formula  space group  system  theory  remark  energy of substitution [eV]
LaAs5  P21/m  Pb substituting for As (5-fold site), 1 in 30  SG4  doubtful: it includes the strain energy of another functional's geometry  0.57
rock-salt SnTe  -  selenium at the tin position, 1 in 16  DFT-LDA  doubtful: it includes the strain energy of another functional's geometry  1.34
GaFe6Si  P4/mmm  lithium at the gallium position, 1 in 4  DFT (PBEsol)  -  1.72
Al6Ag4Ca  P-6m2  palladium at the silver position (9-fold site), 1 in 12  DFT (PBEsol)  -  -2.05
BiSb3S6  P21/m  Hg substituting for Sb (site 1 of 3), 1 in 12  r2SCAN+rVV10  -  1.10
Al5Rh2  P63/mmc  magnesium at the rhodium position (12-fold site), 1 in 8  vdW-DF2  doubtful: it includes the strain energy of another functional's geometry  3.36
half-Heusler TiPtGe  F-43m  Ta substituting for Ti, 1 in 8  DFT (PBEsol)  -  1.74
AlTa2Zr3C2  P3m1  cadmium at the aluminum position, 1 in 4  TM  doubtful: it includes the strain energy of another functional's geometry  0.93